Simulation summary

1. zincblende Al₀.₇₅Sc₀.₂₅N with 50% Ga cation substitution, fully relaxed, single Ga₂₄Sc₁₂Al₁₂N₄₈ SQS: r2SCAN+rVV10 unit-cell dimension a 4.552 Å
2. hydrolysis of the Ge–O bond of GeF₃-OSiH₃ (a cluster model of SiGe oxide) in aqueous solution, +3 explicit H2O, pure H2O, associative: ωB97M-V/SMD//B3LYP-D4 (remark: this method missed its lab check; the change with temperature is unreliable) Gibbs free energy barrier at 80 °C (largest rise from the reactants or any preceding minimum) 48.1 kJ mol⁻¹, log10(k_Eyring/s⁻¹) per bond at 80 °C in pure water 5.8, Gibbs free energy barrier at 160 °C (largest rise from the reactants or any preceding minimum) 48.7 kJ mol⁻¹, log10(k_Eyring/s⁻¹) per bond at 160 °C in pure water 7.1
3. initially bare α-quartz SiO2(0001), closed by siloxane bridges, after adsorbing 2.8 HF per nm², 1.44 nm² cell: r2SCAN+rVV10 (remark: a rebuilt layer, which a real surface needn't reach; from a provisional projection) mean F-Si ICOHP for added F bonded to 1 Si -9.25 eV, ICOBI bond index of the F–Si bonds, averaged over added F with Si coordination number 1 0.69
4. gas-phase ion-pair formation e⁻ + V(NMe2)3 → V(NMe2)2⁺ + NMe2⁻ + e⁻: ωB97M-V//ωB97X-D3(BJ) (remark: not checked against measurements) thermodynamic energy threshold E_thr at 0 K 8.66 eV
5. dipolar dissociation (DD) channel e⁻ + IrO(OH)₂ → O⁻ + [Ir(OH)₂]⁺ + e⁻ (gas phase): ωB97M-V//ωB97X-D3(BJ) (remark: not checked against measurements; includes a large, rough spin-orbit shift) thermodynamic energy threshold E_thr at 0 K 11.76 eV
6. a-GaZnO (Ga:Zn = 1:1), Zn atom (bonded to 4 O; 3.55 Å from the defect) at an O vacancy (charge +2; the missing O was bonded to 1 Ga and 3 Zn; nearest metals Ga at 2.1 Å, Zn at 2.2 Å, Zn at 2.2 Å, Zn at 2.2 Å and Ga at 3.0 Å): r2SCAN (remark: such values missed their lab check; a learned potential made the glass; includes a lasting rearrangement of the glass) ⁶⁷Zn NMR quadrupolar coupling parameter C_Q 27.4 MHz, electric field gradient asymmetry parameter 0.61
7. bare amorphous Al2O3, reaction Al* + ZrCl4(g) → [1 Zr in Al's place, with 1 Cl adsorbed]* + AlCl3(g) at a top Al atom (originally bonded to 3 O), 1.11 nm² cell: rev-vdW-DF2//r2SCAN+rVV10 (remark: not checked against measurements; one patch of a glass that a learned potential made) calculated reaction energy of the conversion reaction -0.05 eV
8. Ca3Au [Pnma], r2SCAN structure, axes c < a < b: r2SCAN + Boltzmann transport with a constant mean free path (remark: this method missed its lab check; a component's sign depends on the scattering that is assumed; the bands' parts of the mean Hall coefficient nearly cancel, so unequal scattering could change even its sign) normal Hall coefficient at 295 K (low field along a, negative for n-type conduction) 2.22 ×10⁻¹⁰ m³/C, ordinary low-field Hall coefficient RH for B ∥ b at 295 K (negative for electrons) 2.67 ×10⁻¹⁰ m³/C, low-field ordinary Hall coeff. (295 K, B ∥ c, n-type negative) -0.327 ×10⁻¹⁰ m³/C, ordinary Hall effect (OHE) coefficient averaged over orientations at 295 K (weak field, negative for electrons) 1.52 ×10⁻¹⁰ m³/C
9. Si0.5Ge0.5(100)-(2×1), with one F on each dimer atom, etch step (*Si)GeF3 + *Si-F → *Si + *Si + GeF4(g) (GeF4 leaving, with a neighbour's F; once the site has reacted with 2 F2), at a site where one Ge atom starts bonded to F at 1.70, F at 1.74, F at 1.75, Si at 2.38 Å, 1.22 nm² cell: r2SCAN+rVV10 (remark: this method missed its lab check on desorption; one random arrangement of the alloy; other bonds change too) ΔE_rxn (to separated products) 2.63 eV, ΔE_des of the gaseous product 0.54 eV
10. CH₃NCH + O → CH₃NC + OH reaction with all species adsorbed on Ru(0001): r2SCAN+rVV10//rev-vdW-DF2 (remark: the same calculation in rev-vdW-DF2 missed its lab check) E_act vs. separately adsorbed reactants 2.03 eV
11. tetragonal Re₂Al [I4/mmm], Al monovacancy (V_Al): PBEsol (remark: the same calculation in r2SCAN missed its lab check on diffusion in compounds) E_f,eff (300 °C, stoichiometric composition) 2.97 eV
12. the gas-phase dissociative electron attachment e⁻ + AsO2Cl → AsOCl⁻ + O: r2SCAN-D4//ωB97X-D3(BJ) (remark: not checked against measurements) thermodynamic energy threshold E_thr at 0 K 1.17 eV